Computed values

MgAg8Ga6 intermetallic [R-3] | DFT-r2SCAN | formation energy from the elements: 0.1 eV atom⁻¹
TlPb2InBr6 (thallium lead indium bromide) [R3] | r2SCAN+rVV10 | formation energy from the elements: -0.9 eV atom⁻¹
Ca3Ga4Ge6 [C2/m] | DFT-r2SCAN | formation energy from the elements: -0.5 eV atom⁻¹
CsCaPSe4 [P21/m] | r2SCAN+rVV10 | formation energy from the elements: -1.2 eV atom⁻¹
Ti6GaAl [P-6m2] | DFT-r2SCAN | formation energy from the elements: -0.3 eV atom⁻¹
MgSc2TaN4 [P2/m] | DFT-r2SCAN | formation energy from the elements: -1.8 eV atom⁻¹
KPtCl6 (potassium platinum chloride) [C2/c] | r2SCAN+rVV10 | formation energy from the elements: -1.0 eV atom⁻¹
Ca5Au12Al2 intermetallic [C2/m] | DFT-r2SCAN | formation energy from the elements: -0.6 eV atom⁻¹
YIrPtGe2 [P4/nmm] | DFT-r2SCAN | formation energy from the elements: -0.9 eV atom⁻¹
SrCaCl2F2 [P4/nmm] | DFT-r2SCAN | formation energy from the elements: -3.6 eV atom⁻¹
C12H8Cl2MnN4 [P2_1/c] | r2SCAN+rVV10 | formation energy from the elements: -0.1 eV atom⁻¹
V2RuGe (vanadium ruthenium germanide) [Ama2] | DFT-r2SCAN | formation energy from the elements: -0.4 eV atom⁻¹